| Crystal | Symmetry | Theory | Result |
|---|---|---|---|
| Ir2Ti3Zn2 | No. 65 | r²SCAN | mean Bader charge on titanium atoms 1.38 e; mean Bader charge on iridium atoms -1.62 e; mean Bader charge on zinc atoms -0.45 e |
| As2BaNi2 | No. 15 | r²SCAN | mean Bader charge on barium atoms 1.30 e; mean Bader charge on nickel atoms -0.03 e; mean Bader charge on arsenic atoms -0.62 e |
| Mg2Rh2Zn | P4/mbm | r²SCAN | mean Bader charge on magnesium atoms 1.57 e; mean Bader charge on rhodium atoms -1.58 e; mean Bader charge on zinc atoms 0.02 e |
| BaAcCrO4 | I4mm | r²SCAN+U | mean Bader charge on barium atoms 1.52 e; mean Bader charge on chromium atoms 1.83 e; mean Bader charge on actinium atoms 2.22 e; mean Bader charge on oxygen atoms -1.39 e |
| MnPt | No. 123 | r²SCAN | mean Bader charge on manganese atoms 0.96 e; mean Bader charge on platinum atoms -0.96 e |
| Ba2Ga | No. 139 | r²SCAN+rVV10 | mean Bader charge on barium atoms 0.83 e; mean Bader charge on gallium atoms -1.67 e |
| AsCaHfP | No. 160 | r²SCAN | mean Bader charge on calcium atoms 1.42 e; mean Bader charge on hafnium atoms 1.94 e; mean Bader charge on arsenic atoms -1.62 e; mean Bader charge on phosphorus atoms -1.73 e |
| FePt6Ag | P4/mmm | r²SCAN | mean Bader charge on iron atoms 1.08 e; mean Bader charge on platinum atoms -0.23 e; mean Bader charge on silver atoms 0.32 e |